Simulation summary

| Formula | Functional | Static dielectric constant κ |
|---|---|---|
| cubic Li$_2$S | DFT-PBE | 7.7 |